{"formula": "Li2CdSnBr6", "sg": "R3", "case": "-1.5% biaxial strain in the (10-10) plane", "xc": "r2SCAN", "energy relative to the unstrained structure [meV/atom]": 1.518, "average in-plane stress (tensile positive) [GPa]": -0.588}